formula & space group & functional & second-order elastic constant C$_{33}$ [GPa] & second-order elastic constant C$_{44}$ [GPa] & ν$_H$ & longitudinal acoustic velocity (polycrystalline average) [km/s] & isotropic aggregate V$_S$ [km/s] & elastic Debye temperature θ$_D$ [K] \\
\hline
TaTi$_2$AlB & No. 123 & HSEsol & 419.3 & 87.24 & 0.225 & 6.844 & 4.076 & 542.7 \\
CaCo$_2$SiSn & No. 107 & DFT (PBEsol) & 137.3 & 64.52 & 0.257 & 5.427 & 3.104 & 401.0 \\